DFT results

| compound | case | theory | remark | result |
|---|---|---|---|---|
| bare W(110) | reaction Hf(MeCp)2Me(OMe) → C14H19HfO* + H* (by C-H scission; Hf(MeCp)2Me(OMe) = methoxo(methyl)bis(methylcyclopentadienyl)hafnium) at a full inhibitor layer of butylphosphonic acid (bound by BuPO3H2 → PC4H10O3* + ½ H2; 5.4 per nm²), 1.48 nm² cell, gas at 10 Pa | transition-state theory on r2SCAN+rVV10 | not checked against measurements; from a constrained structure, not a true saddle; the inhibitors move aside, over an unknown barrier; with estimated vibrations | log10 of the attempt frequency for reaction from the adsorbed state in s⁻¹ at 250 °C 10.7; log10 of the rate constant from the adsorbed state in s⁻¹ at 250 °C -62.0 |
| amorphous Si3N4 with 4.3 NH2 and 4.3 NH per nm² | reaction [C2H3O2]* + HfCp2Me2 → Me* + [C2H3O2]Hf(C5H5)2Me (HfCp2Me2 = bis(cyclopentadienyl)dimethylhafnium) at a full inhibitor layer of acetic acid (bound by AcOH + NH2* → C2H3O2* + NH3; 4.3 per nm²), less one molecule per cell,, 1.16 nm² cell, gas at 10 Pa | transition-state theory on r2SCAN+rVV10 | not checked against measurements; its edge-sharing tetrahedra may be unusually reactive; one patch of a glass that a learned potential made; the slab has a lower form; with estimated vibrations | log10 of the attempt frequency for reaction from the adsorbed state in s⁻¹ at 250 °C 10.6; log10 of the rate constant from the adsorbed state in s⁻¹ at 250 °C -10.5 |
| non-crystalline Al2O3 with 7.2 surface OH groups per square nanometer | reaction O-H* + MoOCl4 → O-MoOCl3* + HCl at a full inhibitor layer of butylphosphonic acid (bound by BuPO3H2 + OH* → PC4H10O3* + H2O; 5.4 per nm²), less one molecule per cell,, 1.11 nm² supercell, gas pressure 10 Pa | transition-state theory on r2SCAN+rVV10 | not checked against measurements; from a constrained structure, not a true saddle; one patch of a glass that a learned potential made; the reference layer relaxed to a lower form; the slab has a lower form; the true top may be higher; with estimated vibrations | log10 of the attempt frequency for reaction from the adsorbed state in s⁻¹ at 400 °C 12.3; log10 of the rate constant from the adsorbed state in s⁻¹ at 400 °C -0.3 |
| non-crystalline HfO2 with 6.7 surface OH groups per square nanometer | reaction O-H* + Hf(MeCp)2Me(OMe) → O-Hf(MeCp)2(OMe)* + CH4 (Hf(MeCp)2Me(OMe) = methoxo(methyl)bis(methylcyclopentadienyl)hafnium) at a full inhibitor layer of butanethiol (bound by BuSH + OH* → C4H9S* + H2O; 3.3 per nm²), less one molecule per cell,, 1.19 nm² supercell, gas pressure 10 Pa | transition-state theory on r2SCAN+rVV10 | not checked against measurements; one patch of a glass that a learned potential made; with estimated vibrations | log10 of the attempt frequency for reaction from the adsorbed state in s⁻¹ at 250 °C 9.5; log10 of the rate constant from the adsorbed state in s⁻¹ at 250 °C 5.2 |
| bare Ru(0001) | reaction Ru(tmm)(CO)3 → Ru(tmm)(CO)3* (between the inhibitors; Ru(tmm)(CO)3 = tricarbonyl(trimethylenemethane)ruthenium) at a full inhibitor layer of 1,2,4-triazole (bound by triazole → C2H3N3*; 3.8 per nm²), less one molecule per cell,, 1.57 nm² cell, gas at 10 Pa | transition-state theory on r2SCAN+rVV10 | not checked against measurements; from a constrained structure, not a true saddle; the inhibitors move aside, over an unknown barrier; the top may be a constrained point on the way into the layer; with estimated vibrations | log10 of the attempt frequency for reaction from the adsorbed state in s⁻¹ at 250 °C 12.8; log10 of the rate constant from the adsorbed state in s⁻¹ at 250 °C 12.1 |
| methylated a-SiO2 (SiOCH model) with 2.8 Si-CH3 and 1.4 OH per nm² | reaction [C2H3O2]* + Hf(NMe2)4 → NMe2* + [C2H3O2]Hf(NMe2)3 (Hf(NMe2)4 = tetrakis(dimethylamido)hafnium) at a full inhibitor layer of acetic acid (bound by AcOH + OH* → C2H3O2* + H2O; 0.7 per nm²), 1.45 nm² supercell, gas pressure 10 Pa | transition-state theory on r2SCAN+rVV10 | not checked against measurements; a higher saddle may lie on the way; an unconfirmed saddle; one patch of a glass that a learned potential made; the slab may have a lower form; with estimated vibrations | log10 of the attempt frequency for reaction from the adsorbed state in s⁻¹ at 250 °C 9.9; log10 of the rate constant from the adsorbed state in s⁻¹ at 250 °C -0.3 |
| bare TiN(100) | reaction Ru(dmbd)(CO)3 → Ru(CO)3* + dmbd* (Ru(dmbd)(CO)3 = tricarbonyl(2,3-dimethylbutadiene)ruthenium) at a full inhibitor layer of butanethiol (bound by BuSH → C4H9S* + ½ H2; 5.6 per nm²), less one molecule per cell,, 1.78 nm² cell, gas at 10 Pa | transition-state theory on r2SCAN+rVV10 | not checked against measurements; from a constrained structure, not a true saddle; its electronic state is in doubt; the inhibitors move aside, over an unknown barrier; the reference layer relaxed to a lower form; with estimated vibrations | log10 of the attempt frequency for reaction from the adsorbed state in s⁻¹ at 250 °C 11.1; log10 of the rate constant from the adsorbed state in s⁻¹ at 250 °C -34.2 |
| bare Mo(110) surface | reaction MoO2Cl2 → MoO2Cl* + Cl* at a full inhibitor layer of ethanethiol (bound by EtSH → C2H5S* + ½ H2; 5.9 per nm²), 1.54 nm² supercell, gas pressure 10 Pa | transition-state theory on r2SCAN+rVV10 | not checked against measurements; from a constrained structure, not a true saddle; the adsorbed precursor is ionized, so this holds only at about one per cell; the top may be a constrained point on the way into the layer; with estimated vibrations | log10 of the attempt frequency for reaction from the adsorbed state in s⁻¹ at 400 °C 12.2; log10 of the rate constant from the adsorbed state in s⁻¹ at 400 °C 4.4 |
| bare Cu(111) | reaction [C2H3O2]* + HfI4 → I* + [C2H3O2]HfI3* at a full inhibitor layer of acetic acid (bound by AcOH → C2H3O2* + ½ H2; 6.7 per nm²), less one molecule per cell,, 1.48 nm² cell, gas at 10 Pa | transition-state theory on r2SCAN+rVV10 | not checked against measurements; from a constrained structure, not a true saddle; the top may be a constrained point on the way into the layer; with estimated vibrations | log10 of the attempt frequency for reaction from the adsorbed state in s⁻¹ at 250 °C 14.1; log10 of the rate constant from the adsorbed state in s⁻¹ at 250 °C 8.4 |